compound, theory, remark, result
"Fm-3m SrCl2(111)/R-3m KBiS2(10-14) junction, coincidence cell 2", r2SCAN+rVV10 with HSE06 band edges, -, barrier height for holes going from SrCl2 to KBiS2 -2.53 eV; barrier height for electrons going from KBiS2 to SrCl2 2.42 eV
amorphous AlLaO3 gate dielectric on GaN, r2SCAN with hybrid band edges, a learned potential made the glass; this method failed a lab check: barrier for electrons, electron tunneling barrier 2.09 eV
I4mm BaSrTi2O6(110) [perovskite (100)] grown on Pm-3m BaSnO3(100), r2SCAN+rVV10, -, work of separation per unit area 2.87 J/m2; d_min (film–substrate) 2.04 angstrom; interface dipole -2.06 eV
Fm-3m CaS(100) grown on Pnma SrZrO3(010), r2SCAN+rVV10, -, work of separation per unit area 1.69 J/m2; d_min (film–substrate) 2.43 angstrom; interface dipole 0.527 eV